Computed values

According to r2SCAN, LaPd12Bi3 in P4/mmm has a plasma frequency of 2.63 eV, a rms Fermi velocity of 3.26 ×10⁵ m/s, a resistivity times mean free path of 25.1 ×10⁻¹⁶ Ω m², a lowest plasma frequency of 1.35 eV, a highest plasma frequency of 3.08 eV and a resistivity times mean free path along best axis of 18.6 ×10⁻¹⁶ Ω m².
According to r2SCAN, the Mn-Fe-Pt compound Mn6FePt in P4/mmm, #123 has a plasma frequency of 3.69 eV, a rms Fermi velocity of 3.63 ×10⁵ m/s, a resistivity times mean free path of 15.3 ×10⁻¹⁶ Ω m², a lowest plasma frequency of 3.55 eV, a highest plasma frequency of 3.75 eV and a resistivity times mean free path along best axis of 14.3 ×10⁻¹⁶ Ω m².
According to r2SCAN, the Mn-Ni-Zn compound MnNi6Zn2 in Fmmm, #69 has a plasma frequency of 5.03 eV, a rms Fermi velocity of 3.63 ×10⁵ m/s, a resistivity times mean free path of 9.34 ×10⁻¹⁶ Ω m², a lowest plasma frequency of 4.94 eV, a highest plasma frequency of 5.18 eV and a resistivity times mean free path along best axis of 8.58 ×10⁻¹⁶ Ω m².
At the r2SCAN level, the La-Zr-Sn compound LaZrSn in P4/nmm, #129 shows a plasma frequency of 2.53 eV, a rms Fermi velocity of 3.74 ×10⁵ m/s, a resistivity times mean free path of 31.9 ×10⁻¹⁶ Ω m², a lowest plasma frequency of 1.37 eV, a highest plasma frequency of 2.94 eV and a resistivity times mean free path along best axis of 24.6 ×10⁻¹⁶ Ω m².
At the r2SCAN level, BaCuAs2 (barium copper arsenide) in Cmcm, #63 shows a plasma frequency of 4.72 eV, a rms Fermi velocity of 8.32 ×10⁵ m/s, a resistivity times mean free path of 19.4 ×10⁻¹⁶ Ω m², a lowest plasma frequency of 1.04 eV, a highest plasma frequency of 6.30 eV and a resistivity times mean free path along best axis of 11.0 ×10⁻¹⁶ Ω m².
At the r2SCAN level, Sr3Ni2Ga3 in C2/m shows a plasma frequency of 3.83 eV, a rms Fermi velocity of 5.42 ×10⁵ m/s, a resistivity times mean free path of 18.8 ×10⁻¹⁶ Ω m², a lowest plasma frequency of 2.80 eV, a highest plasma frequency of 4.49 eV and a resistivity times mean free path along best axis of 14.3 ×10⁻¹⁶ Ω m².
According to r2SCAN, the Rh-Ga compound Rh2Ga in Pnma, #62 has a plasma frequency of 3.30 eV, a rms Fermi velocity of 3.07 ×10⁵ m/s, a resistivity times mean free path of 14.7 ×10⁻¹⁶ Ω m², a lowest plasma frequency of 2.45 eV, a highest plasma frequency of 3.92 eV and a resistivity times mean free path along best axis of 10.9 ×10⁻¹⁶ Ω m².
According to r2SCAN, the U-Hg compound UHg2 in P6/mmm, #191 has a plasma frequency of 2.71 eV, a rms Fermi velocity of 3.65 ×10⁵ m/s, a resistivity times mean free path of 28.0 ×10⁻¹⁶ Ω m², a lowest plasma frequency of 2.28 eV, a highest plasma frequency of 3.41 eV and a resistivity times mean free path along best axis of 18.5 ×10⁻¹⁶ Ω m².
According to r2SCAN, NiPS in Pmn21, #31 has a plasma frequency of 3.43 eV, a rms Fermi velocity of 3.69 ×10⁵ m/s, a resistivity times mean free path of 17.1 ×10⁻¹⁶ Ω m², a lowest plasma frequency of 3.15 eV, a highest plasma frequency of 3.58 eV and a resistivity times mean free path along best axis of 15.5 ×10⁻¹⁶ Ω m².
At the r2SCAN+rVV10 level, Ba3AuAs (barium gold arsenide) in C2/m, #12 shows a plasma frequency of 1.63 eV, a rms Fermi velocity of 2.52 ×10⁵ m/s, a resistivity times mean free path of 49.7 ×10⁻¹⁶ Ω m², a lowest plasma frequency of 1.55 eV, a highest plasma frequency of 1.75 eV and a resistivity times mean free path along best axis of 46.8 ×10⁻¹⁶ Ω m².
According to r2SCAN, PdNb4S8 in P63/mmc has a plasma frequency of 1.99 eV, a rms Fermi velocity of 2.05 ×10⁵ m/s, a resistivity times mean free path of 26.7 ×10⁻¹⁶ Ω m², a lowest plasma frequency of 1.90 eV, a highest plasma frequency of 2.14 eV and a resistivity times mean free path along best axis of 23.3 ×10⁻¹⁶ Ω m².
At the r2SCAN level, Ca3Rh2Zn4 in C2/m shows a plasma frequency of 3.85 eV, a rms Fermi velocity of 5.85 ×10⁵ m/s, a resistivity times mean free path of 20.2 ×10⁻¹⁶ Ω m², a lowest plasma frequency of 3.05 eV, a highest plasma frequency of 4.45 eV and a resistivity times mean free path along best axis of 15.2 ×10⁻¹⁶ Ω m².
According to r2SCAN, SrRu2BP in I4mm, #107 has a plasma frequency of 2.65 eV, a rms Fermi velocity of 4.67 ×10⁵ m/s, a resistivity times mean free path of 34.0 ×10⁻¹⁶ Ω m², a lowest plasma frequency of 1.56 eV, a highest plasma frequency of 3.05 eV and a resistivity times mean free path along best axis of 26.3 ×10⁻¹⁶ Ω m².
According to r2SCAN, MnFe3Co8Ga4 in R-3m has a plasma frequency of 4.44 eV, a rms Fermi velocity of 4.59 ×10⁵ m/s, a resistivity times mean free path of 13.8 ×10⁻¹⁶ Ω m², a lowest plasma frequency of 3.59 eV, a highest plasma frequency of 4.81 eV and a resistivity times mean free path along best axis of 12.0 ×10⁻¹⁶ Ω m².
According to r2SCAN, MnCo5Ge3 (manganese cobalt germanide) in P63/mcm, #193 has a plasma frequency of 1.99 eV, a rms Fermi velocity of 2.22 ×10⁵ m/s, a resistivity times mean free path of 30.4 ×10⁻¹⁶ Ω m², a lowest plasma frequency of 1.67 eV, a highest plasma frequency of 2.52 eV and a resistivity times mean free path along best axis of 18.5 ×10⁻¹⁶ Ω m².
At the r2SCAN level, ScMgGe (scandium magnesium germanide) in P-62m, #189 shows a plasma frequency of 1.60 eV, a rms Fermi velocity of 2.46 ×10⁵ m/s, a resistivity times mean free path of 51.4 ×10⁻¹⁶ Ω m², a lowest plasma frequency of 1.47 eV, a highest plasma frequency of 1.83 eV and a resistivity times mean free path along best axis of 43.2 ×10⁻¹⁶ Ω m².